| Compound | Symmetry | System | Method | Remark | Result |
|---|---|---|---|---|---|
| β-cristobalite SiO2 | I-42d | +2.25% shear strain between [100] and [001] | DFT-r2SCAN | - | energy relative to the unstrained structure 0.730 meV per atom; shear stress component 0.569 GPa |
| Hf3TiCr2Si4 | Amm2 | +2% uniaxial strain along [100] | PET-MAD-S 1.6 (machine-learned potential) | - | energy relative to the unstrained structure 2.985 meV per atom; uniaxial stress σ (positive in tension) 3.231 GPa |
| Bi2O2Se | I4/mmm | +1.5% shear strain between [001] and [100] | DFT (LDA) | - | energy relative to the unstrained structure 0.294 meV per atom; shear stress component 0.339 GPa |
| V8Zn | I4/mmm | -0.5% uniaxial strain along [100] | DFT-r2SCAN | - | energy relative to the unstrained structure -0.156 meV per atom; uniaxial stress σ (positive in tension) 0.139 GPa |
| Sc3S2 | R-3m | -4.5% biaxial strain in the (10-10) plane, other dimensions held | PET-OMAD-S (machine-learned potential) | - | energy relative to the unstrained structure 54.44 meV per atom; half-trace of the in-plane stress tensor (compression negative) -11.43 GPa |
| Ti3AuIn2 | P4/mmm | -1.5% biaxial strain in the (001) plane | rMS-RPBEl | doubtful | energy relative to the unstrained structure 4.861 meV per atom |
| Fr2AsOF5 | I4mm | -2.4% uniaxial strain along [110], other dimensions held | DFT-PBEsol | - | energy relative to the unstrained structure 1.696 meV per atom; uniaxial stress σ (positive in tension) -0.665 GPa |
| NiAl3 | Pmmm | -2.4% biaxial strain in the (010) plane | EAM (force field) | - | energy relative to the unstrained structure 6.773 meV per atom; half-trace of the in-plane stress tensor (compression negative) -3.736 GPa |